DFT results

1. cubic Al (aluminum) [Fm-3m], (111) cleavage with V replacing Al atoms at the fracture plane, Γ_V = 3.63 nm⁻² (1 per 4 primitive 2D cells), cell charge q = 0, cleavage between atomic planes spaced by 2.30 Å, pre-cleavage state with V in the host: r²SCAN (remark: estimated from the stress that remains) elongation along the sheet normal 0.00 angstrom